Calculated properties

α-cristobalite SiO2(101) with 4.9 single silanols per nm², band of the rock of CH3 bonded to C (mixed with the twist of CH2 bonded to C and Zn; 2 modes per cell) at the reacting site after the step Hf-O-H* + ZnEt2 → Hf-O-ZnEt* + C2H6 (earlier: HfCl4 binds at O-H and loses Cl as HCl, then H2O replaces the grafted group's Cl with OH, releasing HCl (three times)), 1.6 nm² cell
functional: r2SCAN+rVV10
remark: the product may have lower forms
band composition (share of the assigned motion): 45 %